DFT results

| crystal | symmetry | system | method | remark | result |
|---|---|---|---|---|---|
| monoclinic Ge2BiSb3Te8 | Cm | 4 GPa | rev-vdW-DF2 | - | volume 29.4 Å³ per atom |
| 1T-ZrSe2 | - | - | SevenNet-0 (machine-learned potential) | doubtful: it includes the strain energy of another functional's geometry | energy relative to the P42/nmc structure -151.4 meV/atom |
| orthorhombic Zr2HfTiO8 | Immm | - | GGA-PBEsol | doubtful | electron effective mass 1.19 electron masses |
| GaMn | Pm-3m | - | GGA-PBEsol | not the ground state | formation energy 0.02 eV per atom |
| tetragonal PbHf2W2S6 | P4/mmm | - | PET-OMAD-S (machine-learned potential) | - | bulk modulus 103 GPa |
| rhombohedral RuNiSi4 | R-3m | 1.5 GPa | GGA-PBEsol | - | density of states within about 0.2 eV of the Fermi level 0.345 states/eV per atom |
| Mg5Zn2O7 | I4/mmm | -2.4% uniaxial strain along [001] | SevenNet-l3i5 (machine-learned potential) | - | energy relative to the unstrained cell 3.657 meV/atom; uniaxial stress, positive in tension -5.163 GPa |
| rhombohedral Zn3Ga2O6 | R3m | - | GGA-PBE | - | lattice constant a 3.239 Å; lattice constant c 42.12 Å; density 5.618 g/cm³; mean distance to the nearest neighbour 1.981 Å; shortest distance from Ga to its first shell of neighbours 1.870 Å; longest distance from Ga to its first shell of neighbours 2.103 Å |
| rhombohedral SnSi6C7 | R3m | - | r²SCAN | - | calculated band gap 1.02 eV |
| monoclinic IrPtS2Te2 | Cm | -0.75% (001) biaxial strain | PBE+D3(BJ) | - | longest distance from Te to its first shell of neighbours 2.637 Å; strain normal to the (001) plane 0.708 % |
| trigonal HfSeS | P-3m1 | +1.5% (0001) biaxial strain | LDA | - | energy relative to the unstrained cell 3.867 meV/atom; mean in-plane stress, positive in tension 2.026 GPa |
| monoclinic ordered In0.5Al0.5N | Cm | +1.6% biaxial strain parallel to (001), zero out-of-plane strain | GGA-PBE | - | electron effective mass 0.16 electron masses |